With r2SCAN+rVV10, we obtain for Amm2 La4O4Se3(100) on Fm-3m LiI(100) a work of separation of 0.558 J/m², a shortest distance across of 1.86 Å and an interface dipole of -0.317 eV.
Calculations on cubic CoGa(110) on top of rhombohedral InGaZnO4(11-20) with r2SCAN+rVV10 with HSE06 band edges (remark: this method failed a lab check: a barrier's change between two metals on one substrate) yield an electron barrier of 0.363 eV and a hole barrier of 2.62 eV.
As measured, Pd on C (diamond) has a Schottky barrier for holes of -0.27 eV (hydrogen-terminated surface). With r2SCAN+rVV10 with HSE06 band edges, we obtain for cubic Pd(100) on top of cubic C(100), lattice match 4 (remark: this method failed a lab check: a barrier's change between two metals on one substrate) an electron barrier of 3.92 eV and a hole barrier of 1.38 eV.
With HSE06 with spin–orbit coupling, we obtain for the Ge0.5Si0.5/Ge0.875Si0.125 heterojunction on Ge0.5Si0.5(001) an electron barrier from the first layer into the second of 0.204 eV, a hole barrier from the first layer into the second of -0.395 eV, a calculated first layer's gap of 0.968 eV and a calculated second layer's gap of 0.777 eV.
With r2SCAN+rVV10, we obtain for orthorhombic TiSi(110) on cubic LuNiSb(110) a shortest distance across of 2.36 Å and an interface dipole of 0.382 eV.
Calculations on the Sr-terminated SrHfO3(010)/Ru(0001) interface with r2SCAN+rVV10 (remark: this method failed a lab check: a work of adhesion's change between two substrates) yield a work of separation of 1.07 J/m², a work of adhesion (at most twice the metal's surface energy) of 1.07 J/m² and a contact angle of 132 degrees.
With r2SCAN+rVV10, we obtain for tetragonal Ba3SiO5(001) on cubic LaAlO3(100), lattice match 2 a work of separation of 2.82 J/m², a shortest distance across of 1.94 Å and an interface dipole of -1.54 eV.
With r2SCAN+rVV10 with HSE06 band edges, we obtain for tetragonal RuIn3(101)/tetragonal InGaAs2(100) [zincblende (110)] a valence offset (film less substrate) of -0.00218 eV and a conduction offset (film less substrate) of -0.00196 eV.
With r2SCAN+rVV10, we obtain for Pm-3m NdZn(110) on Pm-3n Mo3Ga(110) a work of separation of 3.61 J/m², a shortest distance across of 2.61 Å and a contact potential of -0.975 eV.
When Ti3Al (P63/mmc) is measured, the band gap is 0 eV (metallic, no gap). With DFT (r2SCAN), we obtain for Ti3Al (P63/mmc) a calculated band gap of 0.00 eV.
With r2SCAN+rVV10 with HSE06 band edges, we obtain for cubic Au(110) on top of monoclinic YNbO4(22-1), lattice match 2 (remark: this method failed a lab check: a barrier's change between two metals on one substrate) an electron barrier of 1.82 eV and a hole barrier of 3.36 eV.
With r2SCAN+rVV10 with HSE06 band edges, we obtain for orthorhombic PtSi(100) on top of cubic BeS(111)B (remark: this method failed a lab check: a barrier's change between two metals on one substrate) an electron barrier of 1.81 eV and a hole barrier of 2.27 eV.
With r2SCAN+rVV10, we obtain for tetragonal BAsO4(100) on cubic InSb(100), lattice match 2 a work of separation of 0.601 J/m², a shortest distance across of 2.04 Å and an interface dipole of 1.39 eV.
Calculations on monolayer PdSe2 in contact with Tl(0001) with r2SCAN+rVV10 yield a unrelaxed work of separation of 0.572 J/m², a spacing of 2.72 Å, a work function of the contact of 3.62 eV and a change of vacuum level on adding the sheet of 0.820 eV.
Calculations on Fm-3m Ir(111) on P6222 NbSi2(0001) with r2SCAN+rVV10 yield a work of separation of 5.89 J/m², a shortest distance across of 2.37 Å and a contact potential of 1.49 eV.
Calculations on 1L-PtTe2/1L-GeSe with HSE06 with r2SCAN's spin-orbit shift yield a calculated lower sheet's gap of 1.82 eV and a calculated upper sheet's gap of 0.646 eV.
Calculations on zinc blende CdS with DFT (r2SCAN) yield a work of adhesion to Mg(0001) by r2SCAN of 0.78 J/m², an energy of the interface with Mg(0001) by r2SCAN of 0.30 J/m² and a wetting ratio with Mg(0001) by r2SCAN of 0.64.
Calculations on the TiO2-terminated SrTiO3(001)/Pd(001) interface with r2SCAN+rVV10 (remark: this method failed a lab check: a work of adhesion's change between two substrates) yield a work of separation of 1.51 J/m², a work of adhesion (at most twice the metal's surface energy) of 1.51 J/m² and a contact angle of 106 degrees.
With r2SCAN+rVV10, we obtain for cubic Rb2Te(110) on cubic BaSnO3(110) a work of separation of 0.897 J/m², a shortest distance across of 2.78 Å and an interface dipole of -1.39 eV.
Calculations on orthorhombic RuB2(100) on cubic ZrO2(111) with r2SCAN+rVV10 yield a shortest distance across of 1.41 Å and an interface dipole of 0.865 eV.
Calculations on cubic Co2FeSi(111) on hexagonal Ru(0001), lattice match 2 with r2SCAN+rVV10 yield a work of separation of 4.71 J/m², a shortest distance across of 2.33 Å and a contact potential of -0.806 eV.
With r2SCAN+rVV10, we obtain for cubic CaS(100) on tetragonal SrTiN2(001) a work of separation of 1.35 J/m², a shortest distance across of 2.68 Å and an interface dipole of 2.05 eV.
With DFT (r2SCAN), we obtain for cubic Ni3FeSe4 (P-43m, No. 215) a largest atomic moment of 2.70 μB, a magnetisation of 0.01 T, a size of the spin polarisation at Fermi level of 75 % and a lead of parallel spins over the best other order of 10 meV per magnetic atom.
Calculations on Fm-3m Pt(111) on R-3m AgInO2(01-12) with r2SCAN+rVV10 with HSE06 band edges (remark: this method failed a lab check: a barrier's change between two metals on one substrate) yield an electron barrier of 0.311 eV and a hole barrier of 1.31 eV.